First-principles data

DFT-r2SCAN predicts that the (112̄0) face of rhombohedral BaCoF₆ (R3̄m) (3.6 Å thick) has an ionization energy of 8.4 eV. DFT-HSE06 predicts that tetragonal ScW (P4/nmm) has a density of states within about 0.2 eV of the Fermi level of 0.586 states/eV per atom and a mean Fermi velocity of 3.874 10⁵ m/s. BLYP predicts that a Li atom occupying a Ge lattice site (Li(Ge)) (3-fold site) in a sheet of Ge₂SeTe (with 25% lithium) (remark: doubtful) has a work function of 4.5 eV. DFT-HSE06 predicts that a (001) surface slab of Ta₄Mo (~8 Å slab cut parallel to the {100} planes of the cubic parent structure) has a work function of 3.9 eV. MS1 gives the (010) surface of Ga2Al3P4As (Imm2) (5.8 Å film) (remark: doubtful: the cell isn't fully relaxed) an electron affinity of 5.0 eV. DFT-HSE06 gives UIrSn (P-62m) a density of states within about 0.2 eV of the Fermi level of 0.228 states/eV per atom, a spin polarisation near the Fermi level of 35.03 % and a largest spin moment on one atom of 1.977 μB. ωB97X gives a Se atom occupying a Cl lattice site (Se(Cl)) (site 1 of 2) in triclinic CaHCl₂ (P1̄) (on 1 of 20 sublattice sites) a calculated gap between filled and empty levels of 6.916 eV, a net spin moment of the cell of 1 μB and a largest spin moment on one atom of 0.533 μB. r²SCAN-L predicts that Mn2ZnAl (P4/mmm) has a calculated band gap of 0.0 eV. MACE-MPA-0 (machine-learned potential) predicts that a neutral Te vacancy in Na3TeH (Pm-3m) (40-atom cell, from the pure elements) has a formation energy of 3.8 eV. SevenNet-l3i5+D3(BJ) (machine-learned potential) gives a Ga atom occupying a C lattice site (Ga(C)) in rhombohedral Sc₂C₃N₆ (R3̄c) (on 1 of 12 sublattice sites) a substitution energy of 2.5 eV. DFT-r2SCAN predicts that the neutral K vacancy (V(K)) in rhombohedral KNa₂Ag₃P₂ (R3̄m) (32 atoms per supercell, pure elements as reference) has a formation energy of 2.0 eV. DFT-HSE06 gives a (100) surface slab of TaWAu (approximately 8 Å thick) a work function of 4.2 eV. revM11 gives an Au atom occupying an In lattice site (Au(In)) in delafossite silver indium oxide (on 1 of 7 sublattice sites) a calculated widest gap near the Fermi level of 7.093 eV, a calculated gap between filled and empty levels of 7.093 eV, a net spin moment of the cell of 2 μB and a largest spin moment on one atom of 0.990 μB. Measurements on undoped AgInO2 (R-3m) find a band gap of 2.0 eV. DFT-PBEsol gives a neutral Te vacancy (site 5 of 6) in MgCd2Te3 (Cm) (36-atom cell, from the pure elements) a formation energy of 2.7 eV. DFT-PBEsol gives the neutral F vacancy (V(F)) in rhombohedral TlGaF₆ (R3̄) (32 atoms per supercell, pure elements as reference) a formation energy of 3.2 eV. DFT-HSE06 gives the (010) face of orthorhombic YWN₃ (Pmc2₁) (11.8 Å thick) a calculated band gap of 2.3 eV. DSH predicts that monoclinic MgSe (magnesium selenide) (Cm) has a calculated band gap of 4.4 eV. As measured, MgSe (zinc blende, F-43m) has a band gap of 4.05 eV (300 K). r²SCAN+rVV10 predicts that the neutral Cu vacancy (V(Cu)) (4-fold site) in monoclinic MnCu₂O₅ (C2/m) (32 atoms per supercell, pure elements as reference) (remark: doubtful: it includes the strain energy of another functional's geometry) has a formation energy of 2.2 eV. DFT-r2SCAN gives a La atom occupying a vanadium lattice site (La(V)) in vanadium dioxide(R) (on 1 of 8 sublattice sites) (remark: doubtful) a substitution energy of -1.0 eV. r²SCAN+rVV10+SOC gives a Ni atom occupying a Pd lattice site (Ni(Pd)) in orthorhombic HfPdSi (Pnma) (with 12.5% nickel) a calculated gap between filled and empty levels of 0.000 eV. DFT-r2SCAN predicts that monoclinic BaSr₃Cu₂Si₄O₁₄ (Cm) has a transverse speed of sound in a polycrystal of 3.252 km/s and an elastic Debye temperature of 446.4 K. DFT-r2SCAN gives orthorhombic LaAl (Cmcm) a formation energy of -0.5 eV per atom. DFT-r2SCAN predicts that the neutral Ag vacancy (V(Ag)) in cubic Ag₃Te (Pm3̄m) (32-atom supercell, Ag-rich conditions) (remark: doubtful) has a formation energy of -0.1 eV. DFT-PBEsol gives tetragonal Ni₂InSnBi₂ (P4₂/mcm) a formation energy of -0.1 eV per atom.